First-principles data

Q: What does r²SCAN give for Al on Zn's site next to a vacancy of Zn in InGaZnO4 (P2/m) (with its cations ordered, net spin 1 μB at charge +2 and 0 μB at charge +1) (remark: one charge is never the lowest (negative U); such values missed their lab check)?
A: The ħΩ (charge +2, +2/+1 configuration coordinate) is 26 meV, the ΔE_rel at q = +1, initial geometry q = +2 is 1.32 eV, the S_HR in charge state +1, from the geometry of charge state +2 is 41 and the ħΩ (charge +1, +2/+1 configuration coordinate) is 29 meV.